{"formula": "ordered AlP0.5Sb0.5", "sg": "P-4m2", "case": "+2% axial strain in the [100] direction", "xc": "PBEsol", "unit-cell parameter c [angstrom]": 5.756, "volumetric mass density [g cm⁻³]": 3.478, "average nearest-neighbor distance [angstrom]": 2.475, "minimum distance from Sb to its nearest neighbors [angstrom]": 2.613, "longest Sb–X distance (X = first-shell neighbor) [angstrom]": 2.624, "mean strain normal to the load axis [%]": -0.528}
{"formula": "beta′-ZnCu", "measured": "C44 = 82.4 GPa (298 K, adiabatic), Poisson's ratio = 0.356 (298 K, adiabatic, Hill average of single-crystal elastic constants, ultrasonic)", "xc": "r2SCAN", "elastic stiffness c44 [GPa]": 98.98, "orientationally averaged unscreened plasma frequency [eV]": 9.887, "ρ × λ (directional average) [10⁻¹⁶ Ω m²]": 7.109, "VRH Poisson's ratio": 0.361}